| crystal | space group | theory | result |
|---|---|---|---|
| Fr2Fe2Cl7 | Cm, monoclinic | r²SCAN+U+rVV10 | energy difference from the first conduction band to the next with the same spin 0.17 eV; DOS effective mass m*_DOS (holes) 21 m0; effective density of states for holes at T = 300 K 2.5e+21 per cm³; separation of the two highest valence bands in the VBM spin channel 0.91 eV |
| Na2V3SeS6 | Amm2, orthorhombic | DFT (r2SCAN) | energy difference from the first conduction band to the next with the same spin 0.45 eV; DOS effective mass m*_DOS (holes) 6.2 m0; effective density of states for holes at T = 300 K 3.9e+20 per cm³ |